Computed values

triclinic SbO(SO4) (P-1, no. 2) | HSE06 hybrid DFT | ion-clamped dielectric constant: 3.58 | optical refractive index: 1.89 | optical birefringence: 0.389 | normal-incidence reflectivity from ε∞: 0.095 | optical polarizability: 10.7 Å³ per formula unit
tetragonal Cu2MgO4 (I4_1/a, no. 88) | HSE06 hybrid DFT | ion-clamped dielectric constant: 7.12 | optical refractive index: 2.67 | optical birefringence: 0.593 | normal-incidence reflectivity from ε∞: 0.207 | optical polarizability: 10.7 Å³ per formula unit